Formula; Case; Functional; Remark; Result
Ga-on-Si substitution near the SiO₂/polar GaN interfaces; 5.9 Å into the amorphous SiO2 from interface 1, the Ga face, (0001), of GaN against SiO2, at a site bonded to 4 O; HISS; "one site in one model; the same calculation in HSE06 missed its lab check"; transition level above valence band of GaN (0/-1) 0.57 eV
a Si dangling bond (backed by three N) with added O near the interface of Si3N4 on the polar faces of GaN; 1.0 Å into the amorphous Si3N4 from interface 2, the N face, (000-1), of GaN against Si3N4; TASK; "one site in one model; a metastable level in HSE06; a lower structure may be missing; the passivant also bonds to other atoms; its rebonding leaves an atom further out short of a bond; the same calculation in HSE06 missed its lab check"; transition level above valence band of GaN (+1/0) 2.15 eV